Simulation summary

Within rev-vdW-DF2, BCl on the (100) surface of rhodium is found to have a d(B_ads–Rh_surf), shortest of 2.18 angstrom and an intra-adsorbate B–Cl bond length of 1.78 angstrom.